Computed values

Ru (ruthenium metal) (P6_3/mmc, #194), periodically ordered alloy containing 1 Pt_Ru per 16 Ru lattice sites, neutral Ru15Pt cell of symmetry P-6m2, in tension along [0001], other stresses relaxed; RPBE; true tensile stress at 1% strain 5.06 GPa; true tensile stress at 2.5% strain 12.1 GPa; true tensile stress at 5% strain 22.4 GPa; true tensile stress at 7.5% strain 30.5 GPa; true tensile stress at 8.8% strain 33.2 GPa; true tensile stress at 10% strain 34.2 GPa
RuSi (Pm-3m), in tension along [210], other stresses relaxed; RPBE; true tensile stress at 1% strain 2.52 GPa; true tensile stress at 2.5% strain 6.28 GPa; true tensile stress at 5% strain 12.2 GPa
Sb2Te3 (antimony tritelluride) (R-3m, #166), tetradymite structure, in tension along [10-10], other stresses relaxed; optB88-vdW (remark: past the first instability in r2SCAN+rVV10); true tensile stress at 22.5% strain 5.63 GPa; true tensile stress at 25% strain 5.63 GPa; true tensile stress at 26.2% strain 5.58 GPa; true tensile stress at 27.5% strain 5.37 GPa
TiO2 (I41/amd), anatase structure, in tension along [110], other stresses relaxed; GGA-PBEsol (remark: past the first instability in r2SCAN); true tensile stress at 7.5% strain 13.1 GPa; true tensile stress at 10% strain 17.4 GPa; true tensile stress at 12.5% strain 21.6 GPa; true tensile stress at 15% strain 25.6 GPa; true tensile stress at 17.5% strain 29.3 GPa; true tensile stress at 20% strain 32.7 GPa
AlN (aluminum nitride) (P6_3mc, #186), periodically ordered alloy containing 1 C_N per 8 N lattice sites, wurtzite structure, neutral Al8N7C cell of symmetry Cm, in tension along [0001], other stresses relaxed; r²SCAN (remark: the structure may change to another form before the highest stress; the cell distorts with no load, and only one orientation of that was followed); true tensile stress at 5.9% strain 15.7 GPa; true tensile stress at 8.4% strain 24.1 GPa; true tensile stress at 10.9% strain 31.6 GPa; true tensile stress at 13.4% strain 37.3 GPa; true tensile stress at 15.9% strain 40.2 GPa
WSe2 (tungsten diselenide) (P6_3/mmc, #194), 2H polytype, in tension along [10-10], other stresses relaxed; optB88-vdW; true tensile stress at 30% strain 21.6 GPa; true tensile stress at 32.5% strain 20.5 GPa
GeTe (germanium monotelluride) (R3m, #160), polar rhombohedral structure, in uniaxial strain normal to (10-10), lateral lattice held; RPBE (remark: past the peak, where the crystal may have given way); true tensile stress at 3.8% strain 1.45 GPa
Mo (molybdenum) (Im-3m, #229), periodically ordered alloy containing 1 Ir_Mo per 16 Mo lattice sites, neutral Mo15Ir cell of symmetry Pm-3m, in tension along [100], other stresses relaxed; RPBE; true tensile stress at 12.5% strain 21.2 GPa; true tensile stress at 15% strain 18.8 GPa